Computed values

* GaAs:Si (F-43m, N_Si = 8.1×10²⁰ cm⁻³, 3.7% of As sites), periodic array of neutral dopants, at the undoped r2SCAN lattice, no spin-orbit coupling: r²SCAN (remark: not checked against measurements) folding-corrected band slope dE/dk at the Fermi surface relative to the undoped band's 1, Fermi-surface spectral weight of the unfolded band 92 %, fraction of the band's weight on silicon at the Fermi surface 5.2 %, fraction of the band on the replaced host atom prior to doping, at the Fermi surface 2.7 %
* 4H-SiC(0001) with a monolayer of OH (one on each top-layer Si), etch step (*C)3Si(OH) + HF(g) → (*C)3SiF + H2O(g) (HF replacing OH), 0.98 nm² cell: r2SCAN+rVV10 (remark: on the hexagonally stacked one of this polytype's two terraces) vacuum-referenced highest occupied eigenvalue of the slab prior to the step -5.79 eV, slab conduction band minimum (CBM) including surface states, relative to vacuum, before reaction -3.01 eV, position of the slab's highest occupied electronic level after the step and loss of any gaseous product (vacuum level set to zero) -5.91 eV, slab LUMO energy vs. vacuum after reaction, with any gas-phase product removed -3.13 eV